Calculated properties

Hg2HfSe2 (P-3m1), interstitial H; r2SCAN+rVV10; change in total magnetization of the cell upon insertion of one H atom: 0.00 μB
PuV2O7 (Pa-3); r2SCAN meta-GGA (remark: the magnetic order is undecided); largest atom-resolved magnetic moment: 3.49 μB; μ_0M_s: 0.24 T; energy gain of the FM state over the most stable alternative spin configuration: 0.0 meV per magnetic atom